Computed values

W at the (10-13)[1-210] symmetric tilt grain boundary of hcp Ru, segregation site: most compressed Ru, boundary area per solute atom = 0.67 nm²; r²SCAN (remark: this method missed its lab check); impurity segregation energy with respect to the substitutional position in bulk Ru (negative = attractive) 0.10 eV